Simulation summary

## Cs2Cu3ZrF12 in R-3m
r²SCAN+U results
depth of the opposite-spin VBM below the overall VBM: 0.04 eV
E_CBM(opposite spin) − E_CBM: 0.44 eV

## CsRbV₂Cl₈ in R3̄, #148
r²SCAN+U+rVV10 results
depth of the opposite-spin VBM below the overall VBM: 1.75 eV
E_CBM(opposite spin) − E_CBM: 0.89 eV

## NbP2O7 in P21
r²SCAN results
depth of the opposite-spin VBM below the overall VBM: 3.57 eV
E_CBM(opposite spin) − E_CBM: 0.51 eV

## NaTlNiF₆ in P3̄1c, #163
r²SCAN+U results
depth of the opposite-spin VBM below the overall VBM: 0.15 eV
E_CBM(opposite spin) − E_CBM: 0.05 eV

## elpasolite K₂NaCrF₆
r²SCAN+U results
depth of the opposite-spin VBM below the overall VBM: 2.28 eV
E_CBM(opposite spin) − E_CBM: 0.85 eV

## C₁₇H₁₆ClCuN₃O₂ in P2₁, #4
r²SCAN+rVV10 results
depth of the opposite-spin VBM below the overall VBM: 0.01 eV
E_CBM(opposite spin) − E_CBM: 1.26 eV

## K₂BaRuO₄ in I4̄m2, #119
r²SCAN results
depth of the opposite-spin VBM below the overall VBM: 0.67 eV
E_CBM(opposite spin) − E_CBM: 0.70 eV

## CdPaPuO₆ in P4₂nm, #102
r²SCAN+U results
depth of the opposite-spin VBM below the overall VBM: 0.45 eV
E_CBM(opposite spin) − E_CBM: 0.50 eV

## K3Ce3HfSe8 in R-3m
r²SCAN+rVV10 results
depth of the opposite-spin VBM below the overall VBM: 1.44 eV
E_CBM(opposite spin) − E_CBM: 0.12 eV

## In₃VO₆ in R3̄, #148
r²SCAN+U results
depth of the opposite-spin VBM below the overall VBM: 2.09 eV
E_CBM(opposite spin) − E_CBM: 0.10 eV

## KSrCrBr6 in P-31c
r²SCAN+U+rVV10 results
depth of the opposite-spin VBM below the overall VBM: 0.03 eV
E_CBM(opposite spin) − E_CBM: 1.54 eV

## FeCr₂TiO₆ in P1, #1
r²SCAN+U results
depth of the opposite-spin VBM below the overall VBM: 1.22 eV
E_CBM(opposite spin) − E_CBM: 0.04 eV

## CePtSb in F4̄3m, #216
r²SCAN+rVV10 results
depth of the opposite-spin VBM below the overall VBM: 0.38 eV
E_CBM(opposite spin) − E_CBM: 0.12 eV

## CaNiF4 in C2/c
r²SCAN+U results
depth of the opposite-spin VBM below the overall VBM: 0.09 eV
E_CBM(opposite spin) − E_CBM: 0.98 eV

## TlPbPuBr6 in P-31c
r²SCAN+U results
depth of the opposite-spin VBM below the overall VBM: 0.39 eV
E_CBM(opposite spin) − E_CBM: 1.65 eV

## Yb₂Ge₂O₇ (ytterbium pyrogermanate) in Fd3̄m, #227
r²SCAN results
depth of the opposite-spin VBM below the overall VBM: 0.33 eV
E_CBM(opposite spin) − E_CBM: 2.97 eV

## MnFe₂(PO₄)₃ in C2/c, #15
r²SCAN+U results
depth of the opposite-spin VBM below the overall VBM: 0.17 eV
E_CBM(opposite spin) − E_CBM: 1.71 eV

## AlTi₂O₅ in Cmcm, #63
r²SCAN+U results
depth of the opposite-spin VBM below the overall VBM: 3.49 eV
E_CBM(opposite spin) − E_CBM: 0.34 eV

## C₁₄H₁₆MnN₂O₆ in P2₁/c, #14
r²SCAN+rVV10 results
depth of the opposite-spin VBM below the overall VBM: 2.04 eV
E_CBM(opposite spin) − E_CBM: 0.04 eV

## RbNa₂MnBr₆ in P1, #1
r²SCAN+U+rVV10 results
depth of the opposite-spin VBM below the overall VBM: 0.06 eV
E_CBM(opposite spin) − E_CBM: 3.02 eV

## BaNbF6 in C2/m
r²SCAN results
depth of the opposite-spin VBM below the overall VBM: 5.01 eV
E_CBM(opposite spin) − E_CBM: 0.44 eV

## Rb2KTiBr6 in Pmmn
r²SCAN+U+rVV10 results
depth of the opposite-spin VBM below the overall VBM: 1.06 eV
E_CBM(opposite spin) − E_CBM: 0.67 eV

## C₄H₆CuN₈ in P2₁/c, #14
r²SCAN+rVV10 results
depth of the opposite-spin VBM below the overall VBM: 0.19 eV
E_CBM(opposite spin) − E_CBM: 2.76 eV

## RbCoFe₂Br₈ in P1, #1
r²SCAN+U+rVV10 results
depth of the opposite-spin VBM below the overall VBM: 0.40 eV
E_CBM(opposite spin) − E_CBM: 1.11 eV

## FrBiMnCl6 in P312
r²SCAN+U+rVV10 results
depth of the opposite-spin VBM below the overall VBM: 0.36 eV
E_CBM(opposite spin) − E_CBM: 0.06 eV

## AcV₃(BO₃)₄ in R3, #146
r²SCAN+U results
depth of the opposite-spin VBM below the overall VBM: 1.51 eV
E_CBM(opposite spin) − E_CBM: 1.18 eV

## AgV₂(P₂O₇)₂ in P1̄, #2
r²SCAN+U results
depth of the opposite-spin VBM below the overall VBM: 0.80 eV
E_CBM(opposite spin) − E_CBM: 0.92 eV

## Ra₂V₃HP₆O₂₂ in P1̄, #2
r²SCAN+U results
depth of the opposite-spin VBM below the overall VBM: 1.76 eV
E_CBM(opposite spin) − E_CBM: 1.28 eV

## NiSb2F8·6H2O in P21/c
r²SCAN+U+rVV10 results
depth of the opposite-spin VBM below the overall VBM: 0.13 eV
E_CBM(opposite spin) − E_CBM: 0.34 eV

## Sm₂Mo₂O₇ in I4₁/a, #88
r²SCAN+U results
depth of the opposite-spin VBM below the overall VBM: 2.06 eV
E_CBM(opposite spin) − E_CBM: 1.31 eV

## C₂H₁₄CuF₈N₂O₄V₂ in P1̄, #2
r²SCAN+U+rVV10 results
depth of the opposite-spin VBM below the overall VBM: 1.47 eV
E_CBM(opposite spin) − E_CBM: 2.31 eV

## EuInF₆ in Fm3̄m, #225
r²SCAN results
depth of the opposite-spin VBM below the overall VBM: 1.67 eV
E_CBM(opposite spin) − E_CBM: 3.72 eV